Calculated properties

Nb<sub>2</sub>S<sub>3</sub>Se (space group No. 164), P-3m1 order with 20% unlike pairs / vdW-DF-C09 (remark: doubtful) / electronic DOS in a window of about ±0.4 eV centered on the Fermi energy: 0.695 states/eV per atom
V2WMoSe8 (space group P-6m2) / DFT (PBE) / electronic DOS in a window of about ±0.4 eV centered on the Fermi energy: 0.249 states/eV per atom / degree of spin polarisation around E<sub>F</sub>: -23.24 % / maximum local spin moment: 1.256 Bohr magnetons